Task: estimate the DFT (PBE) result for Pt5InP (P4/mmm) (biaxially strained by -1% in the (110) plane).
Answer: mean density of states in a window of roughly ±0.2 eV centred on E_F 0.183 states/eV per atom, E(ε) − E(0) 3.931 meV per atom and direction-averaged in-plane stress σ_ip (positive for tension) -3.913 GPa

Q: What does DFT (PBEsol) give for Ti2MnOs (Fm-3m) (pressurized to 3 GPa)?
A: The mean density of states in a window of roughly ±0.2 eV centred on E_F is 0.667 states/eV per atom, the mean Fermi speed is 4.277 10⁵ m/s, the near-E_F spin polarization is -24.45 % and the highest spin magnetic moment among all atomic sites is 0.657 Bohr magnetons.

Q: What does DFT (PBEsol) give for CuHgO2 (P3m1)?
A: The mean density of states in a window of roughly ±0.2 eV centred on E_F is 0.786 states/eV per atom and the mean Fermi speed is 1.933 10⁵ m/s.

Task: estimate the r2SCAN+D3(BJ) result for In (indium) (I-43d) (biaxially strained by -2% in the (001) plane) (remark: doubtful: the k-mesh, or the interpolation on it, may be too coarse).
Answer: mean density of states in a window of roughly ±0.2 eV centred on E_F 0.466 states/eV per atom

Task: estimate the revTPSS result for PbSiC2 (Pmm2) (at 1 GPa).
Answer: mean density of states in a window of roughly ±0.2 eV centred on E_F 0.303 states/eV per atom and mean Fermi speed 8.279 10⁵ m/s

Q: What does r2SCAN meta-GGA give for WCu (Pmma) (at the lattice parameters of WIr)?
A: The mean density of states in a window of roughly ±0.2 eV centred on E_F is 0.608 states/eV per atom and the mean Fermi speed is 4.591 10⁵ m/s.

Task: estimate the SCAN result for TiMoRuAu (F-43m) (pressurized to 2 GPa).
Answer: mean density of states in a window of roughly ±0.2 eV centred on E_F 1.267 states/eV per atom and mean Fermi speed 2.023 10⁵ m/s

Q: What does MS2 give for PtSi (platinum silicide) (F-43m)?
A: The mean density of states in a window of roughly ±0.2 eV centred on E_F is 0.407 states/eV per atom and the mean Fermi speed is 9.610 10⁵ m/s.

Q: What does DFT-LDA give for VAsBr (P3m1)?
A: The mean density of states in a window of roughly ±0.2 eV centred on E_F is 1.024 states/eV per atom, the mean Fermi speed is 2.281 10⁵ m/s and the highest spin magnetic moment among all atomic sites is 0.000 Bohr magnetons.

Q: What does r2SCAN meta-GGA give for SiGe (P63/mmc)?
A: The mean density of states in a window of roughly ±0.2 eV centred on E_F is 0.346 states/eV per atom.

Task: estimate the TPSS result for AuCu2Sn (Ama2).
Answer: mean density of states in a window of roughly ±0.2 eV centred on E_F 0.258 states/eV per atom

Task: estimate the DFT (PBEsol) result for ScZrPt4 (F-43m).
Answer: mean density of states in a window of roughly ±0.2 eV centred on E_F 0.696 states/eV per atom

Task: estimate the DFT-LDA result for InGaSe2Te (R3m) (at 2 GPa).
Answer: mean density of states in a window of roughly ±0.2 eV centred on E_F 0.273 states/eV per atom

Task: estimate the DFT (PBEsol) result for B2 AuZn (Pm-3m).
Answer: mean density of states in a window of roughly ±0.2 eV centred on E_F 0.238 states/eV per atom, mean Fermi speed 14.54 10⁵ m/s, polarization-averaged intraband plasma energy 9.475 eV and ρ_0λ averaged over transport directions 8.184 10⁻¹⁶ Ω m²

Task: estimate the DFT (PBEsol) result for AsVTe4 (Cmmm) (pressurized to 0.5 GPa).
Answer: mean density of states in a window of roughly ±0.2 eV centred on E_F 0.866 states/eV per atom, near-E_F spin polarization 37.08 % and highest spin magnetic moment among all atomic sites 1.276 Bohr magnetons

Task: estimate the DFT (PBE) result for AgIn (P-6m2) (biaxially strained by +3% in the (0001) plane).
Answer: mean density of states in a window of roughly ±0.2 eV centred on E_F 0.305 states/eV per atom, mean Fermi speed 11.38 10⁵ m/s and direction-averaged in-plane stress σ_ip (positive for tension) 1.853 GPa

Task: estimate the DFT (PBE) result for Ga2TeS (R-3m).
Answer: mean density of states in a window of roughly ±0.2 eV centred on E_F 0.459 states/eV per atom and mean Fermi speed 7.954 10⁵ m/s

Q: What does PBE+D3(BJ) give for Al6SiGe (P-6m2) (-1.5% uniaxial strain along [1-100]) (remark: doubtful: the k-mesh, or the interpolation on it, may be too coarse)?
A: The mean density of states in a window of roughly ±0.2 eV centred on E_F is 0.459 states/eV per atom.

Q: What does DFT (PBE) give for Fe2PI (R-3m)?
A: The mean density of states in a window of roughly ±0.2 eV centred on E_F is 0.926 states/eV per atom, the mean Fermi speed is 2.012 10⁵ m/s, the near-E_F spin polarization is -47.83 % and the highest spin magnetic moment among all atomic sites is 0.992 Bohr magnetons.

Q: What does PBE+D3(BJ) give for WReS3Se (P3m1)?
A: The mean density of states in a window of roughly ±0.2 eV centred on E_F is 0.413 states/eV per atom.

Q: What does PBE+D3(BJ) give for SbVSe4 (P-6m2) (ε_biax = +2% in the (0001) plane, all other strains zero)?
A: The mean density of states in a window of roughly ±0.2 eV centred on E_F is 0.451 states/eV per atom, the near-E_F spin polarization is -5.44 %, the highest spin magnetic moment among all atomic sites is 1.047 Bohr magnetons, the E(ε) − E(0) is 7.073 meV per atom and the direction-averaged in-plane stress σ_ip (positive for tension) is 2.331 GPa.

Q: What does WC give for Ti2MoN3 (Immm) (pressurized to 12 GPa)?
A: The mean density of states in a window of roughly ±0.2 eV centred on E_F is 0.434 states/eV per atom.

Q: What does rev-vdW-DF2 give for MoPtP2F2 (P3m1) (at 1.5 GPa) (remark: doubtful)?
A: The mean density of states in a window of roughly ±0.2 eV centred on E_F is 0.433 states/eV per atom.

Q: What does DFT (PBEsol) give for Mg3Pb (P63/mmc) (at the lattice parameters of Mg3Ge)?
A: The mean density of states in a window of roughly ±0.2 eV centred on E_F is 0.340 states/eV per atom.

Q: What does DFT (PBEsol) give for CoRh (P3m1)?
A: The mean density of states in a window of roughly ±0.2 eV centred on E_F is 1.333 states/eV per atom, the near-E_F spin polarization is -15.02 % and the highest spin magnetic moment among all atomic sites is 1.781 Bohr magnetons.

Q: What does LAK give for TaNbN (P4/nmm)?
A: The mean density of states in a window of roughly ±0.2 eV centred on E_F is 0.514 states/eV per atom.

Q: What does DFT (PBE) give for Li2SeO (P63mc)?
A: The mean density of states in a window of roughly ±0.2 eV centred on E_F is 0.180 states/eV per atom.

Q: What does optB88-vdW give for a sheet of Pd2SeTe (on the lattice of Ni2SeTe)?
A: The mean density of states in a window of roughly ±0.2 eV centred on E_F is 0.824 states/eV per atom.

Task: estimate the r2SCAN meta-GGA result for ZrTa2Nb2N5 (I4/mmm) (remark: doubtful).
Answer: mean density of states in a window of roughly ±0.2 eV centred on E_F 0.335 states/eV per atom

Task: estimate the PBE+D3(BJ) result for CuGaO2 (I4mm) (at 16 GPa) (remark: doubtful: the average over energy may be far from the value at the Fermi level itself, and can even change the other way).
Answer: mean density of states in a window of roughly ±0.2 eV centred on E_F 0.239 states/eV per atom

Task: estimate the DFT-LDA result for InSbTe3 (Immm) (remark: doubtful).
Answer: mean density of states in a window of roughly ±0.2 eV centred on E_F 0.365 states/eV per atom

Q: What does DFT-LDA give for 1T'-tantalum ditelluride (C2/m) (uniaxial strain ε = -4.5% along [100])?
A: The mean density of states in a window of roughly ±0.2 eV centred on E_F is 0.354 states/eV per atom.